r2SCAN run on Y7ScO12 (space group C2/c, No. 15) finished: rms displacement of O along the a axis at 298 K = 0.074 Å, r.m.s. amplitude of vibration of oxygen parallel to the b axis at 298 K = 0.074 Å, rms displacement of O along c at 298 K = 0.074 Å
r2SCAN run on BaZnSi3O8 (space group P-1) finished: rms displacement of Si along the a axis at 298 K = 0.084 Å, r.m.s. amplitude of vibration of silicon parallel to the b axis at 298 K = 0.074 Å, rms displacement of Si along c at 298 K = 0.082 Å, rms displacement of O along the a axis at 298 K = 0.121 Å, r.m.s. amplitude of vibration of oxygen parallel to the b axis at 298 K = 0.109 Å, rms displacement of O along c at 298 K = 0.114 Å
r2SCAN run on YScTeO6 (space group P-31c) finished: rms displacement of Y along c at 298 K = 0.063 Å, 298 K rms displacement ⟨u_⊥c²⟩^(1/2) of yttrium atoms = 0.072 Å, rms displacement of Sc along c at 298 K = 0.089 Å, 298 K rms displacement ⟨u_⊥c²⟩^(1/2) of scandium atoms = 0.061 Å, rms displacement of Te along c at 298 K = 0.061 Å, 298 K rms displacement ⟨u_⊥c²⟩^(1/2) of tellurium atoms = 0.053 Å
r2SCAN run on CaLaAgF6 (space group P3) finished: rms displacement of F along c at 298 K = 0.107 Å, 298 K rms displacement ⟨u_⊥c²⟩^(1/2) of fluorine atoms = 0.104 Å
r2SCAN+rVV10 run on Rb2PbThSe4 (space group P2/m, No. 10) finished: rms displacement of Rb along the a axis at 298 K = 0.146 Å, r.m.s. amplitude of vibration of rubidium parallel to the b axis at 298 K = 0.140 Å, rms displacement of Rb along c at 298 K = 0.130 Å, rms displacement of Pb along the a axis at 298 K = 0.119 Å, r.m.s. amplitude of vibration of lead parallel to the b axis at 298 K = 0.122 Å, rms displacement of Pb along c at 298 K = 0.122 Å
r2SCAN run on inverse spinel Zn2SnO4 (space group Imma, No. 74) finished: rms displacement of Zn along the a axis at 298 K = 0.079 Å, r.m.s. amplitude of vibration of zinc parallel to the b axis at 298 K = 0.077 Å, rms displacement of Zn along c at 298 K = 0.080 Å, rms displacement of Sn along the a axis at 298 K = 0.068 Å, r.m.s. amplitude of vibration of tin parallel to the b axis at 298 K = 0.053 Å, rms displacement of Sn along c at 298 K = 0.061 Å
r2SCAN run on La2SiO4Se (space group Pbcm) finished: rms displacement of La along the a axis at 298 K = 0.078 Å, r.m.s. amplitude of vibration of lanthanum parallel to the b axis at 298 K = 0.083 Å, rms displacement of La along c at 298 K = 0.091 Å, rms displacement of Si along the a axis at 298 K = 0.062 Å, r.m.s. amplitude of vibration of silicon parallel to the b axis at 298 K = 0.070 Å, rms displacement of Si along c at 298 K = 0.066 Å
r2SCAN+rVV10 run on ZrTeSeS (space group P2_1/m, No. 11) finished: rms displacement of Se along the a axis at 298 K = 0.082 Å, r.m.s. amplitude of vibration of selenium parallel to the b axis at 298 K = 0.111 Å, rms displacement of Se along c at 298 K = 0.107 Å, rms displacement of S along the a axis at 298 K = 0.090 Å, r.m.s. amplitude of vibration of sulfur parallel to the b axis at 298 K = 0.084 Å, rms displacement of S along c at 298 K = 0.091 Å
r2SCAN run on ScRuSbO6 (space group P4_2nm, No. 102) finished: rms displacement of O along c at 298 K = 0.064 Å, 298 K rms displacement ⟨u_⊥c²⟩^(1/2) of oxygen atoms = 0.077 Å
r2SCAN+rVV10 run on BiCuP2Se6 (space group R-3, No. 148) finished: rms displacement of Bi along c at 298 K = 0.181 Å, 298 K rms displacement ⟨u_⊥c²⟩^(1/2) of bismuth atoms = 0.111 Å, rms displacement of Cu along c at 298 K = 0.228 Å, 298 K rms displacement ⟨u_⊥c²⟩^(1/2) of copper atoms = 0.130 Å, rms displacement of P along c at 298 K = 0.159 Å, 298 K rms displacement ⟨u_⊥c²⟩^(1/2) of phosphorus atoms = 0.104 Å
r2SCAN+U run on NiVO3 (space group P-1, No. 2) finished: rms displacement of Ni along the a axis at 298 K = 0.062 Å, r.m.s. amplitude of vibration of nickel parallel to the b axis at 298 K = 0.065 Å, rms displacement of Ni along c at 298 K = 0.067 Å, rms displacement of V along the a axis at 298 K = 0.059 Å, r.m.s. amplitude of vibration of vanadium parallel to the b axis at 298 K = 0.059 Å, rms displacement of V along c at 298 K = 0.060 Å
r2SCAN run on Sr3Ga2N4 (space group C2/c, No. 15) finished: rms displacement of N along the a axis at 298 K = 0.081 Å, r.m.s. amplitude of vibration of nitrogen parallel to the b axis at 298 K = 0.077 Å, rms displacement of N along c at 298 K = 0.085 Å
r2SCAN run on AgCuGaF6 (space group C2/c, No. 15) finished: rms displacement of Ga along the a axis at 298 K = 0.104 Å, r.m.s. amplitude of vibration of gallium parallel to the b axis at 298 K = 0.099 Å, rms displacement of Ga along c at 298 K = 0.133 Å, rms displacement of F along the a axis at 298 K = 0.138 Å, r.m.s. amplitude of vibration of fluorine parallel to the b axis at 298 K = 0.136 Å, rms displacement of F along c at 298 K = 0.159 Å
r2SCAN+U run on Sr2FeF6 (space group P2_1/c, No. 14) finished: rms displacement of Sr along the a axis at 298 K = 0.117 Å, r.m.s. amplitude of vibration of strontium parallel to the b axis at 298 K = 0.091 Å, rms displacement of Sr along c at 298 K = 0.108 Å, rms displacement of Fe along the a axis at 298 K = 0.104 Å, r.m.s. amplitude of vibration of iron parallel to the b axis at 298 K = 0.093 Å, rms displacement of Fe along c at 298 K = 0.110 Å
r2SCAN+U run on Fe3F8·2H2O (space group P-1, No. 2) finished: rms displacement of Fe along the a axis at 298 K = 0.086 Å, r.m.s. amplitude of vibration of iron parallel to the b axis at 298 K = 0.086 Å, rms displacement of Fe along c at 298 K = 0.089 Å, rms displacement of O along the a axis at 298 K = 0.132 Å, r.m.s. amplitude of vibration of oxygen parallel to the b axis at 298 K = 0.132 Å, rms displacement of O along c at 298 K = 0.137 Å
r2SCAN run on Sr2Zn2O2TeSe (space group P3m1, No. 156) finished: rms displacement of Sr along c at 298 K = 0.110 Å, 298 K rms displacement ⟨u_⊥c²⟩^(1/2) of strontium atoms = 0.092 Å, rms displacement of Zn along c at 298 K = 0.098 Å, 298 K rms displacement ⟨u_⊥c²⟩^(1/2) of zinc atoms = 0.113 Å, rms displacement of O along c at 298 K = 0.097 Å, 298 K rms displacement ⟨u_⊥c²⟩^(1/2) of oxygen atoms = 0.103 Å